Calculated properties

Within rev-vdW-DF2, orthorhombic HgSnS (#63) (P = 1 GPa) is found to have an atomic volume of 25.7 Å^3/atom.
Within r2SCAN+SOC, rhombohedral MgCd4S4Te (#160) (+2.4% [0001] uniaxial strain) is found to have an atomic volume of 26.8 Å^3/atom.
Within TM, rhombohedral HfTiNi2Si2 (#160) (-1.5% equibiaxial strain in (0001)) is found to have an atomic volume of 14.6 Å^3/atom.
YS2 (C2/m) was studied in MACE-MPA-0 (machine-learned potential), where its atomic volume equals 23.4 Å^3/atom.